Relaxed structures from a DFT study of these cases:
- a C dangling bond (backed by three Si, a C adatom over a second-layer C) with added F near the interface of nitrided SiO2 on the polar faces of 4H-SiC
- a C dangling bond (backed by three Si, a C adatom over a second-layer C) near the interface of nitrided SiO2 on the polar faces of 4H-SiC

They can include metastable forms and reference structures, such as a clean host or a free molecule. Learned potentials proposed many of the starting structures, and made any amorphous part.

A periodic cell (C83FH2N13O62Si122, charge +2), relaxed in r2SCAN:
283
Lattice="11.0972 0 0 -0.4268 11.089 0 -0.4669 -0.38 26.8402" pbc="T T T"
C 7.98 0.711 0.553
C 2.02 2.069 0.724
C 3.279 7.293 0.688
C 0.203 7.957 0.677
C 10.123 2.949 0.803
C 6.332 6.525 0.755
N 4.998 1.392 0.935
C 1.208 5.067 0.874
N 8.368 8.8 0.892
N 5.397 9.581 0.875
N 10.539 10.985 0.909
N 7.088 3.62 0.98
N 4.185 4.295 0.985
N 9.243 5.835 1.011
N 2.443 10.265 0.953
Si 9.723 1.149 1.311
Si 5.018 7.864 1.272
Si 1.987 8.563 1.321
Si 10.041 9.301 1.288
Si 7.097 10.022 1.253
Si 1.57 0.338 1.366
Si 6.675 1.916 1.351
Si 3.749 2.6 1.365
Si 0.757 3.342 1.428
Si 8.771 4.148 1.428
Si 5.834 4.788 1.437
Si 2.936 5.525 1.429
Si 8.041 7.088 1.396
Si 4.132 10.773 1.363
Si -0.165 6.261 1.461
C 9.678 1.151 3.225
C 4.985 7.788 3.199
C 1.984 8.514 3.232
C 10.121 9.257 3.215
C 7.122 10.046 3.191
C 1.571 0.397 3.265
C 6.7 1.874 3.254
C 3.703 2.607 3.273
C 0.738 3.349 3.305
C 8.824 4.104 3.305
C 5.846 4.841 3.312
C 2.873 5.578 3.305
C -0.127 6.304 3.321
C 7.972 7.073 3.279
C 4.134 10.752 3.259
Si 6.691 8.315 3.85
Si 8.831 10.504 3.842
Si 6.269 0.157 3.876
Si 3.279 0.887 3.898
Si 0.293 1.622 3.89
Si 8.398 2.37 3.888
Si 5.413 3.104 3.905
Si 2.445 3.844 3.917
Si 10.54 4.578 3.919
Si 7.548 5.346 3.914
Si 4.575 6.08 3.901
Si 1.583 6.805 3.902
Si 9.682 7.557 3.896
Si 3.703 9.023 3.857
Si 0.716 9.76 3.876
C 6.268 0.159 5.788
C 3.281 0.894 5.81
C 0.293 1.632 5.801
C 8.402 2.373 5.792
C 5.411 3.11 5.814
C 2.435 3.853 5.82
C 10.54 4.592 5.813
C 7.546 5.346 5.803
C 4.572 6.083 5.798
C 1.579 6.816 5.803
C 9.68 7.564 5.792
C 6.688 8.304 5.767
C 3.705 9.025 5.775
C 0.723 9.771 5.795
C 8.83 10.504 5.76
Si 1.578 0.407 6.42
Si 9.679 1.132 6.391
Si 6.696 1.879 6.413
Si 3.704 2.614 6.433
Si 0.724 3.36 6.407
Si 8.818 4.109 6.393
Si 5.842 4.844 6.415
Si 2.868 5.588 6.407
Si -0.138 6.334 6.394
Si 7.97 7.074 6.402
Si 4.99 7.807 6.403
Si 2.004 8.54 6.413
Si 10.111 9.285 6.403
Si 7.122 10.019 6.394
Si 4.138 10.747 6.409
C 9.683 1.132 8.289
C 6.697 1.886 8.315
C 0.707 3.382 8.335
C 8.808 4.122 8.276
C 5.838 4.841 8.314
C 2.871 5.589 8.302
C -0.148 6.349 8.281
C 7.973 7.072 8.307
C 4.992 7.802 8.303
C 2.002 8.545 8.321
C 10.117 9.294 8.309
C 7.124 10.017 8.298
C 4.14 10.748 8.319
C 1.584 0.422 8.354
C 3.696 2.618 8.363
Si -0.123 -0.08 8.946
Si 7.977 0.646 8.926
Si 5 1.377 8.95
Si 10.048 2.872 8.851
Si 7.122 3.616 8.934
Si 4.141 4.351 8.949
Si 1.148 5.158 8.865
Si 9.254 5.837 8.915
Si 6.265 6.569 8.928
Si 3.292 7.313 8.936
Si 0.289 8.059 8.938
Si 8.409 8.799 8.927
Si 5.424 9.513 8.94
Si 1.982 2.149 8.952
Si 2.44 10.258 8.963
C 10.023 2.876 10.724
C 1.147 5.189 10.749
C 8.005 0.644 10.827
C 5.034 1.359 10.847
C 7.141 3.618 10.848
C 9.265 5.833 10.832
C 6.274 6.556 10.828
C 3.294 7.285 10.841
C 8.425 8.801 10.826
C 5.434 9.491 10.85
C -0.09 -0.071 10.857
C 4.148 4.329 10.854
C 0.287 8.054 10.858
C 2.458 10.224 10.877
C 2.035 2.099 11.086
Si 0.559 3.525 11.075
Si 9.71 1.15 11.428
Si 2.871 5.567 11.448
Si 7.979 7.079 11.415
Si 6.739 1.882 11.456
Si 3.816 2.595 11.508
Si 8.842 4.123 11.465
Si 5.863 4.838 11.467
Si -0.149 6.341 11.483
Si 4.998 7.761 11.485
Si 2.006 8.493 11.48
Si 10.123 9.303 11.47
Si 7.136 10.012 11.455
Si 4.176 10.721 11.482
Si 1.62 0.312 11.564
C 1.296 2.8 12.446
C 9.772 1.19 13.311
C 6.766 1.887 13.326
C 2.85 5.49 13.347
C 7.992 7.077 13.275
C 7.151 10.017 13.346
C 3.835 2.572 13.406
C 8.937 4.102 13.429
C 5.907 4.824 13.373
C -0.127 6.298 13.433
C 4.985 7.711 13.411
C 2.004 8.454 13.365
C 10.138 9.33 13.379
C 4.193 10.695 13.375
C 1.661 0.312 13.556
Si 0.442 1.736 13.725
Si 2.37 3.7 13.674
Si 7.61 5.367 13.89
Si 9.647 7.635 13.928
Si 3.716 8.966 13.938
Si 6.314 0.162 13.968
Si 3.407 0.852 14.05
Si 8.471 2.369 13.958
Si 5.519 3.115 14.031
Si 4.566 5.948 14.047
Si 1.606 6.709 14.025
Si 6.704 8.279 13.972
Si 8.843 10.566 13.95
Si 0.749 9.671 14.103
Si 10.524 4.696 14.303
C 0.802 3.357 14.788
O 7.806 5.498 15.514
H 6.704 8.266 15.451
O 8.479 2.194 15.593
N 9.408 7.8 15.633
O 3.5 8.898 15.56
O 8.629 10.75 15.585
N 6.374 0.411 15.704
O 3.705 0.956 15.666
O 4.529 5.626 15.675
N 5.459 3.092 15.778
N 1.687 6.684 15.794
N 0.74 9.291 15.83
O 10.359 5.33 16.11
Si 7.993 0.753 16.225
F 0.934 3.354 16.181
Si 5.129 1.455 16.328
Si 8.911 6.329 16.337
Si 2.159 8.333 16.272
Si 5.015 4.468 16.747
Si -0.632 8.671 16.701
Si 0.647 6.073 17.035
O -0.115 7.391 17.582
O 6.111 5.169 17.715
O 7.981 0.845 17.798
O 3.914 3.875 17.818
O 8.356 6.537 17.793
O 2.541 8.245 17.799
O 4.982 1.503 17.935
O 9.837 9.539 17.89
O 1.041 5.458 18.495
Si 6.926 6.284 18.546
O 6.106 7.676 18.641
O 0.294 0.55 18.84
Si 4.01 2.539 18.763
O 2.555 1.865 18.928
Si 7.64 0.325 19.291
Si 2.474 8.726 19.33
O 2.078 10.29 19.33
O 6.016 10.309 19.287
Si 10.034 10.374 19.265
Si 1.754 0.63 19.555
Si 5.573 8.791 19.707
O 8.573 10.721 19.779
O 3.975 8.635 19.901
O 7.418 5.748 19.97
Si 0.647 6.233 19.966
O 1.403 7.689 19.987
O 10.117 6.114 20.084
O 7.433 1.659 20.163
O 4.61 2.789 20.227
O -0.358 9.727 20.604
Si 8.794 5.442 20.777
O 8.925 3.821 20.871
O 6.236 8.429 21.122
O 1.478 0.767 21.156
Si 7.915 2.647 21.367
O 1.181 5.566 21.351
Si 5.116 2.581 21.75
O 6.543 3.336 21.902
Si 0.233 10.619 21.855
O 5.413 1.032 22.146
O 8.583 6.08 22.231
O 7.615 10.386 22.175
O 8.646 1.795 22.532
Si 6.609 9.172 22.497
O 10.544 0.033 22.769
O 3.979 3.091 22.758
O 1.268 9.855 22.834
Si 8.986 0.288 23.024
Si 1.287 5.74 22.966
O 5.308 9.774 23.235
O 2.336 6.889 23.416
O 7.327 8.114 23.435
Si 5.278 0.2 23.532
O 1.828 4.341 23.538
Si 7.729 6.566 23.497
O 6.402 5.656 23.675
O -0.099 6.101 23.709
O 3.724 0.184 23.899
Si 3.18 3.637 24.041
Si 2.038 10.322 24.192
O 8.641 -0.017 24.594
O 4.578 7.284 24.668
O 6.151 0.837 24.763
O 4.195 4.651 24.787
Si 5.291 5.833 24.825
O 8.641 6.519 24.811
Si 2.979 7.482 24.773
O 2.559 9.013 24.958
O 1.505 0.108 25.149
O 2.645 2.512 25.074
Si 10.135 6.041 25.081
O -0.061 2.138 25.214
O 8.268 2.356 25.349
Si 7.605 0.852 25.508
O 9.993 4.461 25.465
Si 1.418 1.637 25.683
Si 9.732 2.904 25.816
O 2.53 6.663 26.116
O -0.284 7.141 26.11
O 6.12 5.86 26.21
H 0.788 4.689 26.624

A periodic cell (C83FH2N13O62Si122), relaxed in r2SCAN:
283
Lattice="11.0972 0 0 -0.4268 11.089 0 -0.4669 -0.38 26.8402" pbc="T T T"
C 7.988 0.702 0.552
C 2.026 2.059 0.725
C 3.284 7.285 0.7
C 0.206 7.947 0.693
C 10.13 2.94 0.807
C 6.339 6.513 0.76
N 5.004 1.379 0.934
C 1.214 5.056 0.875
N 8.375 8.787 0.894
N 5.404 9.567 0.873
N 10.544 10.972 0.909
N 7.095 3.608 0.981
N 4.192 4.283 0.983
N 9.25 5.823 1.012
N 2.448 10.251 0.952
Si 9.73 1.136 1.319
Si 5.025 7.852 1.283
Si 1.992 8.551 1.338
Si 10.046 9.289 1.305
Si 7.104 10.008 1.259
Si 1.576 0.326 1.373
Si 6.681 1.904 1.359
Si 3.756 2.588 1.374
Si 0.763 3.331 1.439
Si 8.777 4.136 1.44
Si 5.84 4.776 1.446
Si 2.942 5.512 1.437
Si 8.048 7.075 1.407
Si 4.138 10.759 1.37
Si -0.16 6.248 1.474
C 9.686 1.137 3.225
C 4.992 7.772 3.2
C 1.989 8.498 3.238
C 10.126 9.242 3.22
C 7.13 10.03 3.189
C 1.578 0.381 3.264
C 6.708 1.859 3.253
C 3.709 2.591 3.273
C 0.745 3.333 3.308
C 8.832 4.089 3.309
C 5.853 4.826 3.312
C 2.879 5.56 3.306
C -0.121 6.286 3.326
C 7.979 7.057 3.281
C 4.14 10.735 3.257
Si 6.276 0.14 3.881
Si 3.286 0.87 3.907
Si 0.302 1.606 3.905
Si 8.407 2.354 3.897
Si 5.42 3.088 3.913
Si 2.451 3.826 3.932
Si 10.548 4.56 3.938
Si 7.555 5.329 3.926
Si 4.579 6.062 3.911
Si 1.589 6.786 3.915
Si 9.689 7.54 3.91
Si 6.698 8.298 3.859
Si 3.71 9.006 3.865
Si 0.723 9.744 3.887
Si 8.838 10.491 3.853
C 6.277 0.137 5.78
C 3.291 0.872 5.805
C 0.305 1.611 5.803
C 8.413 2.354 5.79
C 5.42 3.09 5.807
C 2.444 3.829 5.822
C 10.551 4.567 5.822
C 7.553 5.327 5.806
C 4.573 6.063 5.798
C 1.585 6.791 5.804
C 9.687 7.542 5.795
C 6.694 8.285 5.766
C 3.712 9.003 5.771
C 0.731 9.749 5.791
C 8.837 10.489 5.76
Si 1.59 0.384 6.438
Si 9.693 1.118 6.409
Si 6.707 1.859 6.412
Si 0.738 3.333 6.449
Si 8.829 4.088 6.412
Si 5.844 4.825 6.42
Si 2.869 5.561 6.427
Si -0.131 6.309 6.416
Si 7.975 7.054 6.414
Si 4.994 7.784 6.411
Si 2.009 8.514 6.418
Si 10.117 9.267 6.411
Si 7.13 10 6.401
Si 4.146 10.725 6.412
Si 3.714 2.591 6.45
C 1.603 0.39 8.341
C 9.7 1.122 8.294
C 6.71 1.86 8.295
C 8.816 4.1 8.283
C 5.835 4.822 8.304
C 2.865 5.556 8.31
C -0.141 6.322 8.29
C 7.974 7.055 8.306
C 4.994 7.775 8.301
C 2.01 8.511 8.308
C 10.12 9.276 8.301
C 7.133 9.996 8.293
C 4.152 10.717 8.307
C 3.711 2.585 8.351
C 0.73 3.345 8.35
Si -0.102 -0.096 8.948
Si 7.994 0.63 8.924
Si 5.015 1.348 8.938
Si 10.086 2.866 8.899
Si 7.113 3.593 8.92
Si 1.141 5.104 8.919
Si 9.255 5.82 8.927
Si 6.268 6.544 8.937
Si 3.291 7.276 8.943
Si 0.293 8.043 8.936
Si 8.418 8.78 8.934
Si 5.433 9.487 8.941
Si 2.003 2.11 9.042
Si 4.137 4.316 8.956
Si 2.45 10.222 8.955
C 9.972 2.891 10.738
C -0.068 -0.07 10.849
C 8.021 0.622 10.812
C 5.082 1.302 10.821
C 7.069 3.595 10.805
C 1.117 5.227 10.767
C 9.248 5.827 10.831
C 6.272 6.533 10.833
C 3.298 7.246 10.839
C 0.283 8.089 10.834
C 8.431 8.787 10.829
C 5.45 9.456 10.842
C 4.125 4.291 10.857
C 2.493 10.146 10.855
C 2.166 1.955 10.995
Si 9.722 1.16 11.405
Si 6.749 1.852 11.438
Si 8.74 4.098 11.425
Si 7.977 7.064 11.438
Si 1.684 0.256 11.528
Si 3.854 2.518 11.48
Si 0.257 3.8 11.535
Si 5.831 4.817 11.473
Si 2.837 5.536 11.451
Si -0.153 6.4 11.474
Si 4.995 7.734 11.486
Si 2.011 8.451 11.481
Si 10.128 9.315 11.476
Si 7.144 9.997 11.452
Si 4.19 10.682 11.468
C 1.417 2.663 12.158
C 9.774 1.183 13.277
C 6.756 1.861 13.309
C 8.794 4.078 13.334
C 7.988 7.07 13.303
C 7.15 10.006 13.34
C 3.851 2.533 13.377
C 5.89 4.818 13.385
C 2.821 5.461 13.35
C -0.156 6.364 13.41
C 4.978 7.69 13.408
C 1.996 8.423 13.368
C 10.133 9.326 13.388
C 4.194 10.663 13.363
C 1.684 0.279 13.509
Si 2.35 3.631 13.54
Si 0.481 1.717 13.562
Si 10.6 4.521 13.599
Si 8.461 2.365 13.919
Si 7.612 5.355 13.933
Si 3.705 8.938 13.934
Si 8.849 10.57 13.932
Si 6.307 0.145 13.952
Si 3.409 0.828 14.021
Si 5.512 3.101 14.013
Si 4.537 5.925 14.035
Si 9.654 7.624 13.968
Si 6.699 8.267 13.974
Si 1.565 6.68 14.064
Si 0.755 9.666 14.093
C 0.749 3.335 14.575
O 7.896 5.475 15.545
H 6.697 8.273 15.455
O 3.695 0.941 15.646
O 8.46 2.198 15.558
O 3.501 8.879 15.557
O 8.614 10.759 15.568
N 6.36 0.407 15.694
O 4.523 5.637 15.675
N 9.483 7.778 15.681
N 5.444 3.09 15.772
N 1.639 6.709 15.844
N 0.765 9.35 15.833
F 0.799 3.337 15.963
Si 7.983 0.766 16.193
Si 5.112 1.451 16.307
Si 2.154 8.345 16.294
Si 8.971 6.308 16.426
O 10.332 5.406 16.646
Si 5.015 4.479 16.73
Si -0.602 8.729 16.715
Si 0.6 6.17 17.157
O 6.101 5.186 17.716
O 0.036 7.608 17.711
O 7.967 0.869 17.774
O 3.92 3.895 17.818
O 8.234 6.745 17.77
O 2.624 8.303 17.819
O 9.806 9.653 17.847
O 4.949 1.499 17.922
Si 6.87 6.348 18.53
O 1.134 5.585 18.601
Si 4.003 2.557 18.745
O 5.959 7.681 18.686
O 0.248 0.647 18.869
O 2.53 1.929 18.933
Si 10.008 10.439 19.241
Si 7.626 0.365 19.265
Si 2.463 8.8 19.333
O 6.008 10.345 19.293
O 2.024 10.355 19.279
Si 1.724 0.694 19.544
Si 5.527 8.844 19.73
O 8.552 10.771 19.786
O 7.416 5.808 19.946
Si 0.67 6.331 20.011
O 3.936 8.78 19.991
O 7.42 1.704 20.14
O 10.129 6.193 20.11
O 1.427 7.79 20.076
O 4.606 2.784 20.219
O -0.381 9.782 20.584
Si 8.792 5.502 20.748
O 8.913 3.874 20.849
O 6.226 8.468 21.131
O 1.485 0.802 21.159
Si 7.91 2.692 21.337
O 1.177 5.626 21.389
Si 5.115 2.599 21.739
Si 0.225 10.655 21.836
O 6.535 3.368 21.891
O 5.428 1.057 22.156
O 8.572 6.104 22.223
O 7.615 10.416 22.176
O 8.64 1.835 22.507
Si 6.613 9.201 22.501
O 10.543 0.079 22.761
O 3.977 3.107 22.753
O 1.252 9.879 22.824
Si 8.984 0.331 23.008
Si 1.287 5.768 22.992
O 5.32 9.799 23.258
O 2.344 6.907 23.442
O 7.335 8.141 23.436
Si 5.281 0.225 23.538
Si 7.728 6.589 23.49
O 1.825 4.362 23.552
O 6.394 5.686 23.67
O -0.1 6.123 23.735
O 3.721 0.204 23.882
Si 3.18 3.651 24.039
Si 2.034 10.341 24.174
O 8.641 0.016 24.578
O 4.585 7.303 24.696
O 6.147 0.859 24.776
O 4.196 4.667 24.783
Si 5.294 5.848 24.832
O 8.632 6.524 24.81
Si 2.986 7.505 24.792
O 2.568 9.04 24.947
O 1.506 0.121 25.14
O 2.647 2.522 25.071
Si 10.125 6.047 25.097
O -0.055 2.151 25.217
O 8.269 2.369 25.356
Si 7.607 0.863 25.515
O 9.987 4.465 25.467
Si 1.423 1.645 25.689
Si 9.735 2.908 25.828
O 2.523 6.684 26.125
O -0.293 7.144 26.123
O 6.127 5.852 26.212
H 0.791 4.68 26.625

A periodic cell (C83FH2N13O62Si122, charge +2), relaxed in HSE06:
283
Lattice="11.0972 0 0 -0.4268 11.089 0 -0.4669 -0.38 26.8402" pbc="T T T"
C 7.984 0.709 0.57
C 2.025 2.069 0.74
C 3.28 7.296 0.699
C 0.199 7.951 0.684
C 10.124 2.948 0.826
C 6.329 6.526 0.765
C 1.208 5.067 0.895
N 8.367 8.8 0.917
N 5.398 9.58 0.901
N 10.54 10.983 0.931
N 5.001 1.391 0.96
N 7.09 3.62 1.004
N 4.186 4.294 1.009
N 9.241 5.834 1.036
N 2.444 10.263 0.976
Si 9.725 1.146 1.331
Si 5.017 7.865 1.296
Si 1.984 8.561 1.337
Si 10.041 9.299 1.307
Si 7.097 10.021 1.275
Si 1.572 0.337 1.384
Si 6.677 1.915 1.371
Si 3.752 2.6 1.388
Si 0.76 3.34 1.446
Si 8.771 4.147 1.45
Si 2.938 5.527 1.447
Si 8.039 7.088 1.415
Si 4.132 10.772 1.387
Si 5.835 4.789 1.457
Si -0.168 6.26 1.48
C 9.678 1.15 3.241
C 4.983 7.788 3.216
C 1.983 8.514 3.246
C 10.121 9.256 3.229
C 7.122 10.046 3.207
C 1.571 0.397 3.28
C 6.701 1.874 3.27
C 3.703 2.606 3.291
C 0.739 3.348 3.321
C 8.824 4.103 3.323
C 5.846 4.841 3.329
C 2.873 5.578 3.321
C -0.129 6.304 3.338
C 7.969 7.073 3.294
C 4.133 10.751 3.278
Si 6.269 0.157 3.89
Si 3.278 0.887 3.913
Si 0.293 1.622 3.904
Si 8.399 2.369 3.901
Si 5.413 3.104 3.919
Si 2.445 3.844 3.931
Si 10.54 4.577 3.932
Si 7.547 5.346 3.928
Si 4.575 6.08 3.915
Si 1.582 6.805 3.915
Si 9.68 7.557 3.908
Si 6.69 8.315 3.863
Si 3.701 9.022 3.87
Si 0.716 9.76 3.888
Si 8.831 10.503 3.854
C 6.267 0.159 5.797
C 3.28 0.895 5.82
C 0.293 1.632 5.811
C 8.401 2.373 5.801
C 5.41 3.11 5.824
C 2.434 3.853 5.83
C 10.539 4.592 5.824
C 7.544 5.347 5.812
C 4.57 6.084 5.808
C 1.578 6.816 5.811
C 9.678 7.565 5.8
C 6.686 8.305 5.775
C 3.703 9.025 5.784
C 0.722 9.771 5.803
C 8.829 10.504 5.768
Si 1.578 0.408 6.428
Si 9.678 1.132 6.396
Si 6.695 1.879 6.419
Si 3.702 2.615 6.442
Si 0.723 3.36 6.416
Si 8.817 4.109 6.397
Si 5.84 4.844 6.42
Si 2.867 5.589 6.412
Si -0.14 6.335 6.398
Si 7.968 7.075 6.408
Si 4.988 7.807 6.409
Si 2.002 8.54 6.419
Si 10.11 9.285 6.408
Si 7.12 10.019 6.399
Si 4.136 10.747 6.414
C 9.681 1.132 8.29
C 6.696 1.887 8.317
C 0.705 3.383 8.342
C 8.805 4.124 8.277
C 5.836 4.841 8.316
C 2.869 5.589 8.304
C -0.15 6.351 8.282
C 7.971 7.073 8.309
C 4.99 7.802 8.304
C 2 8.545 8.323
C 10.115 9.295 8.31
C 7.122 10.017 8.3
C 4.138 10.747 8.321
C 1.583 0.424 8.357
C 3.693 2.618 8.368
Si 10.045 2.873 8.847
Si -0.124 -0.079 8.944
Si 7.975 0.647 8.924
Si 4.999 1.377 8.947
Si 7.119 3.617 8.933
Si 4.139 4.351 8.948
Si 1.146 5.161 8.863
Si 9.252 5.838 8.914
Si 6.263 6.569 8.928
Si 3.29 7.313 8.935
Si 0.287 8.06 8.937
Si 8.408 8.8 8.924
Si 5.422 9.513 8.939
Si 1.98 2.149 8.965
Si 2.438 10.258 8.961
C 10.016 2.877 10.718
C 1.144 5.195 10.744
C 8.003 0.645 10.82
C 5.035 1.357 10.84
C 7.137 3.619 10.843
C 9.263 5.834 10.827
C 6.271 6.556 10.824
C 3.292 7.284 10.836
C 8.423 8.803 10.82
C 5.432 9.489 10.845
C -0.09 -0.069 10.851
C 4.145 4.329 10.851
C 0.284 8.056 10.853
C 2.458 10.221 10.87
C 2.037 2.097 11.075
Si 0.548 3.533 11.061
Si 9.707 1.15 11.417
Si 6.737 1.882 11.446
Si 2.868 5.567 11.442
Si 7.976 7.08 11.404
Si 7.133 10.013 11.446
Si 3.816 2.593 11.498
Si 8.837 4.125 11.458
Si 5.859 4.839 11.461
Si -0.153 6.346 11.476
Si 4.995 7.76 11.479
Si 2.004 8.492 11.47
Si 10.119 9.306 11.46
Si 4.174 10.72 11.472
Si 1.622 0.31 11.554
C 1.308 2.786 12.407
C 9.77 1.192 13.296
C 6.763 1.889 13.314
C 2.845 5.489 13.338
C 7.989 7.079 13.262
C 7.147 10.019 13.332
C 3.831 2.573 13.391
C 8.936 4.104 13.415
C 5.905 4.824 13.364
C -0.131 6.301 13.422
C 4.981 7.708 13.402
C 2 8.454 13.353
C 10.132 9.333 13.364
C 4.19 10.694 13.362
C 1.658 0.314 13.538
Si 2.362 3.696 13.648
Si 0.441 1.738 13.691
Si 8.468 2.37 13.942
Si 7.611 5.369 13.876
Si 9.644 7.637 13.913
Si 3.712 8.966 13.924
Si 8.837 10.57 13.934
Si 6.31 0.165 13.953
Si 3.404 0.854 14.031
Si 5.514 3.115 14.019
Si 4.562 5.944 14.037
Si 1.602 6.711 14.014
Si 6.702 8.28 13.956
Si 0.743 9.671 14.081
Si 10.524 4.697 14.287
C 0.796 3.349 14.757
H 6.704 8.27 15.434
O 7.821 5.499 15.495
O 3.491 8.899 15.543
O 3.703 0.957 15.644
O 8.475 2.195 15.574
N 9.403 7.804 15.617
O 8.618 10.755 15.565
N 6.369 0.417 15.685
O 4.523 5.616 15.663
N 5.451 3.092 15.764
N 1.683 6.69 15.782
N 0.73 9.292 15.802
F 0.92 3.323 16.134
O 10.369 5.332 16.088
Si 7.986 0.757 16.204
Si 2.146 8.342 16.247
Si 5.123 1.458 16.309
Si 8.921 6.328 16.319
Si 5.016 4.466 16.738
Si 10.462 8.675 16.68
Si 0.644 6.083 17.022
O -0.131 7.391 17.56
O 6.114 5.175 17.695
O 7.974 0.847 17.776
O 3.93 3.874 17.822
O 8.364 6.522 17.774
O 2.503 8.284 17.777
O 4.974 1.5 17.915
O 9.859 9.547 17.875
O 1.037 5.47 18.481
Si 6.939 6.275 18.532
O 6.132 7.671 18.638
O 0.311 0.549 18.827
Si 4.016 2.532 18.758
O 2.561 1.864 18.926
Si 7.646 0.319 19.267
Si 2.473 8.732 19.317
O 6.029 10.3 19.263
Si 10.047 10.38 19.252
O 2.091 10.296 19.364
Si 1.759 0.635 19.559
Si 5.58 8.788 19.688
O 8.581 10.72 19.747
O 3.982 8.619 19.853
O 7.432 5.735 19.951
Si 0.649 6.235 19.96
O 1.406 7.69 19.969
O 7.44 1.644 20.149
O 10.123 6.101 20.083
O 4.613 2.764 20.225
O -0.354 9.746 20.6
Si 8.8 5.424 20.767
O 8.928 3.804 20.851
O 6.214 8.446 21.118
O 1.464 0.788 21.152
Si 7.918 2.633 21.351
O 1.18 5.586 21.353
Si 5.122 2.571 21.749
O 6.548 3.327 21.88
Si 0.231 10.638 21.854
O 5.424 1.032 22.166
O 8.579 6.044 22.226
O 7.638 10.37 22.167
O 8.639 1.786 22.522
Si 6.619 9.17 22.489
O 10.544 0.041 22.772
O 3.995 3.09 22.76
O 1.272 9.884 22.833
Si 8.985 0.285 23.022
Si 1.29 5.738 22.968
O 5.341 9.782 23.253
O 2.327 6.886 23.434
O 7.339 8.095 23.403
Si 5.293 0.2 23.549
O 1.844 4.336 23.511
Si 7.737 6.551 23.491
O 6.409 5.652 23.697
O -0.089 6.08 23.732
O 3.741 0.173 23.912
Si 3.188 3.638 24.035
Si 2.041 10.331 24.195
O 8.634 -0.016 24.589
O 4.572 7.283 24.659
O 6.157 0.837 24.784
O 4.194 4.655 24.785
Si 5.288 5.838 24.834
O 8.652 6.52 24.801
Si 2.977 7.485 24.782
O 2.545 9.013 24.954
O 2.645 2.524 25.076
Si 10.138 6.037 25.097
O 1.519 0.121 25.157
O -0.051 2.15 25.24
O 8.282 2.347 25.369
Si 7.613 0.849 25.52
O 9.987 4.464 25.496
Si 1.428 1.646 25.696
Si 9.739 2.905 25.841
O 2.548 6.683 26.14
O -0.294 7.134 26.135
O 6.093 5.874 26.229
H 0.783 4.689 26.646
